Simulation summary

InGa2As3(100) surface (Imm2, #44), film 4.1 angstroms in thickness by PBE0@PBE -> VBM depth below vacuum 5.90 eV
O1-NiO2, cobalt substituting for nickel (Co(Ni)), -0.5% (0001) epitaxial strain, dopant fraction 1/9 by PBE+D3(BJ) -> total spin moment per cell 0.999 Bohr magnetons, maximum atom-resolved spin moment 0.681 Bohr magnetons
dhcp Al(0001) surface, film 4.7 angstroms in thickness by EAM (force field) -> surface formation energy 0.63 J/m2; vs experiment: Al (Fm-3m): mean surface energy = 1.08 J/m² (solid at melting point)
RuZnB4(110) surface (Pmm2, #25), film 4.9 angstroms in thickness by PBE -> avg. NN distance r_NN 1.833 Å, extent of the slab's atomic coordinates along the surface normal 3.117 Å, shortest nearest-neighbor distance 1.641 Å